| Compound | Symmetry | System | Method | Result |
|---|---|---|---|---|
| orthorhombic O3PbZr | - | +3% biaxial strain in the (001) plane | DFT-r2SCAN | electron band mass 0.39 m_e |
| LiScNiSi | F-43m | - | TASK | electron band mass 0.82 m_e |
| Sc3RhGaAl2SnGe | Imm2 | - | DFT-PBEsol | volume per atom 18.0 Å³ per atom |
| Ga2SSeTe | Pm | - | MVS | electron band mass 0.36 m_e |